DFT results

| Formula | Symmetry | Case | Method | Remark | Result |
|---|---|---|---|---|---|
| InP | F-43m | Mn on In's site at the P core of the perfect 60° dislocation, Burgers vector 1/2⟨110⟩, line along ⟨110⟩, glide plane (111), core structure: glide set, with a 5/7 ring and a single period, one defect per 16.7 Å of line | dielectric-dependent r2SCAN hybrid on r2SCAN geometries | the same calculation in r2SCAN missed its lab check in Si; the core shifts or is rebuilt, so it depends on the defects' spacing; includes the potential of a charged line, which depends on the cell | binding energy to the dislocation (positive if they attract, Fermi level 63% of the way up the gap, charge +2 at the core and -1 in the bulk) 0.02 eV |
| GaP | F4̄3m | S_P at the Ga core of the 30° Shockley partial dislocation, Burgers vector 1/6⟨112⟩, line along ⟨110⟩, glide plane (111), core structure: glide set, with its core atoms paired along the line, one defect per 15.4 Å of line | r2SCAN | this method missed its lab check in Si; includes the potential of a charged line, which depends on the cell | binding energy to the dislocation (positive if they attract, charge +1) 0.41 eV |